DFT results

| Crystal | Case | Functional | Remark | Result |
|---|---|---|---|---|
| amorphous InGaZnO4 generated with a cooling rate of 3 K/ps | Zn atom (bonded to 5 O; 3.84 Å from the defect) at an O vacancy holding one H (charge +1; as H on metal; the missing O was bonded to 1 In, 1 Ga and 2 Zn; nearest metals Zn at 1.7 Å, Zn at 1.8 Å, Ga at 2.1 Å, In at 3.0 Å and Zn at 3.2 Å) | LAK on r2SCAN geometries | such values missed their lab check; a learned potential made the glass; includes a lasting rearrangement of the glass | ⁶⁷Zn quadrupole coupling constant (C_Q) 12.5 MHz |
| amorphous oxide with a metal composition of In:Ga:Zn = 1:1:4 | Zn atom (neighbours O at 1.92, 2.01 and 2.01 Å; H at 1.66 Å; nearest metal Zn at 2.57 Å; 1.66 Å from the defect) at interstitial H (charge -1; as H on metal; nearest metals Zn at 1.7 Å, Zn at 1.8 Å, Zn at 2.4 Å, Zn at 2.6 Å and Zn at 2.6 Å) | HSE06 on r2SCAN geometries | such values missed their lab check; a learned potential made the glass; usually not the lowest form at this charge | ⁶⁷Zn quadrupole coupling constant (C_Q) -20.7 MHz; asymmetry parameter η of the electric field gradient tensor 0.31 |
| amorphous oxide with a metal composition of In:Ga:Zn = 5:1:6 | Zn atom (bonded to 5 O; 3.93 Å from the defect) at an O vacancy (charge 0; the missing O was bonded to 2 In and 2 Zn; nearest metals In at 1.6 Å, Zn at 1.8 Å, Zn at 2.1 Å, In at 2.3 Å and Ga at 3.7 Å) | LAK on r2SCAN geometries | such values missed their lab check; a learned potential made the glass | ⁶⁷Zn quadrupole coupling constant (C_Q) -25.0 MHz |
| amorphous oxide with a metal composition of In:Ga:Zn = 1:3:6 | Zn atom (bonded to 4 O; 2.79 Å from the defect) at interstitial H (charge -1; as H on metal; nearest metals Zn at 1.6 Å, Ga at 2.4 Å, Zn at 2.8 Å, Zn at 2.9 Å and Zn at 3.0 Å) | LAK on r2SCAN geometries | such values missed their lab check; a learned potential made the glass; usually not the lowest form at this charge | ⁶⁷Zn quadrupole coupling constant (C_Q) 27.8 MHz |
| gallium zinc oxide (amorphous, 1 Ga per 5 Zn) | Zn atom (bonded to 4 O; 3.52 Å from the defect) at interstitial H (charge -1; as H on metal; nearest metals Zn at 1.7 Å, Zn at 2.0 Å, Zn at 2.2 Å, Zn at 3.0 Å and Ga at 3.2 Å) | DFT (r2SCAN) | such values missed their lab check; a learned potential made the glass; usually not the lowest form at this charge | ⁶⁷Zn quadrupole coupling constant (C_Q) -11.5 MHz; asymmetry parameter η of the electric field gradient tensor 0.84 |
| amorphous oxide with a metal composition of In:Ga:Zn = 2:1:2 | Zn atom (bonded to 4 O; 3.59 Å from the defect) at an O vacancy holding one H (charge +1; as H on metal; the missing O was bonded to 3 In and 1 Ga; nearest metals Ga at 1.9 Å, In at 2.2 Å, In at 2.4 Å, In at 2.5 Å and Ga at 3.4 Å) | DFT (r2SCAN) | such values missed their lab check; a learned potential made the glass | ⁶⁷Zn quadrupole coupling constant (C_Q) 23.4 MHz; asymmetry parameter η of the electric field gradient tensor 0.15 |
| amorphous oxide with a metal composition of In:Ga:Zn = 1:2:1 | Zn atom (bonded to 4 O; to 5 O without the defect; 2.81 Å from the defect) at interstitial H (charge -1; as H on metal; nearest metals Ga at 1.7 Å, In at 2.1 Å, In at 2.4 Å, Zn at 2.8 Å and In at 3.0 Å) | HSE06 on r2SCAN geometries | such values missed their lab check; a learned potential made the glass; usually not the lowest form at this charge; includes a lasting rearrangement of the glass | ⁶⁷Zn quadrupole coupling constant (C_Q) 18.4 MHz |
| amorphous In-Ga-Zn oxide (In:Ga:Zn = 3:1:2) | Zn atom (bonded to 4 O; to 5 O without the defect; 3.58 Å from the defect) at an O vacancy holding two H (charge 0; as two H on metals; the missing O was bonded to 1 In, 1 Ga and 2 Zn; nearest metals Zn at 1.9 Å, Ga at 1.9 Å, Zn at 2.2 Å, In at 2.8 Å and Ga at 3.4 Å) | HSE06 on r2SCAN geometries | such values missed their lab check; a learned potential made the glass | ⁶⁷Zn quadrupole coupling constant (C_Q) 17.4 MHz |
| amorphous In-Zn oxide (In:Zn = 1:3) | Zn atom (bonded to 4 O at 1.92 to 2.07 Å), defect-free, quenched sample 1 | r2SCAN with semicore states | such values missed their lab check; a learned potential made the glass | ⁶⁷Zn quadrupole coupling constant (C_Q) -20.9 MHz |
| amorphous In-Ga-Zn oxide (In:Ga:Zn = 1:3:2) | Zn atom (bonded to 4 O at 1.97 to 2.03 Å), defect-free, quenched sample 7 | DFT (r2SCAN) | such values missed their lab check; a learned potential made the glass | ⁶⁷Zn quadrupole coupling constant (C_Q) 43.2 MHz; asymmetry parameter η of the electric field gradient tensor 0.25 |
| indium zinc oxide (amorphous, 1 In per 5 Zn) | Zn atom (bonded to 4 O; 2.40 Å from the defect) at interstitial H (charge -1; as a hydroxyl; nearest metals Zn at 2.4 Å, Zn at 2.4 Å, Zn at 2.6 Å, Zn at 2.8 Å and Zn at 2.9 Å) | DFT (r2SCAN) | such values missed their lab check; a learned potential made the glass; it may ionize in a larger cell; metals trap two of the electrons, and in HSE06 such forms are almost never as stable as charge +1; includes a lasting rearrangement of the glass | ⁶⁷Zn quadrupole coupling constant (C_Q) 20.9 MHz; asymmetry parameter η of the electric field gradient tensor 0.39 |
| amorphous oxide with a metal composition of In:Ga:Zn = 2:1:1 | Zn atom (bonded to 5 O at 2.02 to 2.37 Å), defect-free quenched configuration #6 | DFT (r2SCAN) | such values missed their lab check; a learned potential made the glass | ⁶⁷Zn quadrupole coupling constant (C_Q) -10.4 MHz; asymmetry parameter η of the electric field gradient tensor 0.63 |
| indium zinc oxide (amorphous, 1 In per 1 Zn) | Zn atom (bonded to 4 O; 2.60 Å from the defect) at interstitial H (charge -1; as a hydroxyl; nearest metals In at 2.6 Å, Zn at 2.6 Å, In at 2.6 Å, Zn at 2.7 Å and In at 2.9 Å) | LAK on r2SCAN geometries | such values missed their lab check; a learned potential made the glass; it may ionize in a larger cell; metals trap two of the electrons, and in HSE06 such forms are almost never as stable as charge +1 | ⁶⁷Zn quadrupole coupling constant (C_Q) 14.7 MHz |